{"compound": "tetragonal Fe2 Mn1 Pd1 Pt2", "space_group": "P4mm", "method": "MACE-MPA-0 (machine-learned potential)", "remark": "not the ground state", "ΔE_f [eV/atom]": -0.20}
{"compound": "hexagonal Ag3 Cu3 La2 Sr1", "space_group": "P-62m", "method": "r2SCAN", "N(E) within ~0.2 eV of E_F [states/eV per atom]": 0.622}
{"compound": "trigonal Hf1 Mo1 S6 Sn1", "space_group": "P3m1", "system": "P = 6 GPa", "method": "r2SCAN+rVV10", "change in cell volume [%]": -10.57}
{"compound": "rhombohedral Al1 Cr2 O6 Y1", "space_group": "R3", "system": "ordering with R3 symmetry, 12% of pairs unlike", "method": "PBEsol+DMFT", "remark": "not the ground state", "calculated band-gap energy [eV]": 2.83}
{"compound": "triclinic Al2 Rb2 S1 Se3", "space_group": "P1", "system": "P = 4 GPa", "method": "HSE06", "unit-cell edge length a [Å]": 5.802, "unit-cell parameter b [Å]": 6.669, "lattice parameter c [Å]": 6.727, "ρ_calc [g cm⁻³]": 3.857, "average nearest-neighbour interatomic distance [Å]": 2.564, "shortest Al–neighbor distance in the first coordination shell [Å]": 2.229}
{"compound": "cubic Al1 Co1 Li1 Nb1", "space_group": "F-43m", "method": "mBJ", "directionally averaged hole effective mass (harmonic mean) [mₑ]": 0.321, "median optical transition energy [eV]": 2.080}
{"compound": "tetragonal Co2 Nb1 Si4 Ta1", "space_group": "P-4m2", "method": "r2SCAN", "ΔE_f [eV/atom]": -0.20}
{"compound": "trigonal K2 Mn1 O8 Sr1 V2", "space_group": "P-3m1", "method": "HSE06", "largest on-site spin moment [μB]": 4.570}
{"compound": "HfTa2VO8", "space_group": "C222", "system": "at 6 GPa", "method": "r2SCAN", "volume [Å³/atom]": 12.6}
{"compound": "IrSeSO8", "space_group": "Cm", "method": "LDA", "largest on-site spin moment [μB]": 0.549}
{"compound": "rhombohedral Al3 Mg2 Rh1", "space_group": "R-3m", "system": "P = 10 GPa", "method": "SCAN+rVV10", "calculated band-gap energy [eV]": 0.00}
{"compound": "SrCaCo4O4", "space_group": "I422", "method": "r2SCAN+rVV10", "volume [Å³/atom]": 15.2}
{"compound": "Mg2FeH6", "space_group": "Fm-3m", "system": "+6.75% shear strain between [110] and [001]", "method": "BLYP", "calculated band-gap energy [eV]": 1.93}
{"compound": "tetragonal Ag1 Fe8", "space_group": "I4/mmm", "method": "MACE-MPA-0 (machine-learned potential)", "elastic tensor component C44 [GPa]": 103.8, "ν_H": 0.315, "longitudinal wave speed c_L in a polycrystal [km s⁻¹]": 5.606, "polycrystalline transverse sound velocity [km s⁻¹]": 2.916, "Θ_D (elastic) [K]": 418.0}
{"compound": "CsMnFeO6", "space_group": "P-31c", "method": "PBEsol", "remark": "not the ground state", "net magnetic moment μ [μB/atom]": 0.39}
{"compound": "orthorhombic Br2 Hg1", "space_group": "Cmc21", "method": "SevenNet-l3i5+D3(BJ) (machine-learned potential)", "remark": "without LO-TO splitting", "highest-frequency Γ mode without LO–TO splitting [cm⁻¹]": 218}
{"compound": "rhombohedral Nb3 Ru1 Zr1", "space_group": "R3m", "method": "WC", "N(E) within ~0.2 eV of E_F [states/eV per atom]": 0.910}
{"compound": "hexagonal Br1 Cu1", "space_group": "P63mc", "system": "P = 3 GPa", "method": "PBEsol", "directionally averaged hole effective mass (harmonic mean) [mₑ]": 0.451, "experiment": "Br1 Cu1 (F-43m) at ambient pressure: hole mass = 1.4 m_e (from emission band temperature shift, exciton-electron collision emission)"}
{"compound": "monoclinic Hf1 N3 Ti2", "space_group": "P21/m", "method": "r2SCAN", "calculated band-gap energy [eV]": 0.00}
{"compound": "monoclinic Se8 Ta1 Zr3", "space_group": "C2/m", "method": "rVV10", "N(E) within ~0.4 eV of E_F [states/eV per atom]": 0.349, "energy relative to the R-3m ordering [meV/atom]": -0.048}
{"compound": "tetragonal Al12 Co1 Pt3", "space_group": "P4/mmm", "system": "-2.25% (001) biaxial strain, out-of-plane dimension fixed", "method": "EAM (force field)", "elastic strain energy [meV/atom]": 15.64, "half-trace of the in-plane stress tensor (compression negative) [GPa]": -7.634}
{"compound": "orthorhombic Cu2 Hg1 S1 Se3 Sn1", "space_group": "Aem2", "method": "HSE06", "calculated band-gap energy [eV]": 0.00}
{"compound": "tetragonal Fe1 Ga5 Os4", "space_group": "P4/mmm", "method": "PBEsol", "unit-cell edge length a [Å]": 3.000, "lattice parameter c [Å]": 14.82, "ρ_calc [g cm⁻³]": 14.51, "average nearest-neighbour interatomic distance [Å]": 2.578, "shortest Fe–neighbor distance in the first coordination shell [Å]": 2.520, "longest Fe bond length in the first coordination shell [Å]": 2.520}
{"compound": "monoclinic Bi1 Li3 O4", "space_group": "P2/c", "method": "HSE06", "calculated lowest direct band-gap energy E_dir [eV]": 3.431, "directionally averaged hole effective mass (harmonic mean) [mₑ]": 1.359}
{"compound": "Gd3In3Si", "space_group": "Imm2", "method": "PBEsol", "near-E_F spin polarization [%]": -14.01, "largest on-site spin moment [μB]": 6.961}
{"compound": "rhombohedral O8 Pt3", "space_group": "R-3", "system": "(0001) biaxial strain, ε = -1%", "method": "r2SCAN", "unit-cell edge length a [Å]": 6.973, "lattice parameter c [Å]": 8.245, "ρ_calc [g cm⁻³]": 10.23, "average nearest-neighbour interatomic distance [Å]": 1.948, "shortest O–neighbor distance in the first coordination shell [Å]": 1.933, "longest O bond length in the first coordination shell [Å]": 2.016}
{"compound": "trigonal O6 Sn1 Sr1 Te1", "space_group": "P312", "method": "r2SCAN", "B_0 [GPa]": 101}
{"compound": "V4GaPb", "space_group": "P4/mmm", "method": "r2SCAN+rVV10", "N(E) within ~0.2 eV of E_F [states/eV per atom]": 0.593}
{"compound": "tetragonal Co8 Ru1", "space_group": "I4/mmm", "method": "MACE-MPA-0 (machine-learned potential)", "wavenumber of the lowest-lying optical phonon at the Brillouin zone centre (negative if imaginary) [cm⁻¹]": 137.7}
{"compound": "pyrochlore Lu2V2O7", "space_group": "Fd-3m", "system": "spin polarization neglected", "method": "PBEsol", "volume [Å³/atom]": 10.9}
{"compound": "tetragonal Ag2 Au1 Ga4 Sr1", "space_group": "I4/mmm", "system": "+3.6% [001] uniaxial strain", "method": "PBEsol", "remark": "doubtful", "elastic strain energy [meV/atom]": 3.326}
{"compound": "rhombohedral Lu1 O1 P1 Zn1", "space_group": "R-3m", "system": "+1.2% [0001] uniaxial strain", "method": "HSE06", "unit-cell edge length a [Å]": 3.835, "lattice parameter c [Å]": 30.38, "ρ_calc [g cm⁻³]": 7.398, "average nearest-neighbour interatomic distance [Å]": 2.288, "shortest O–neighbor distance in the first coordination shell [Å]": 2.224, "longest O bond length in the first coordination shell [Å]": 2.281}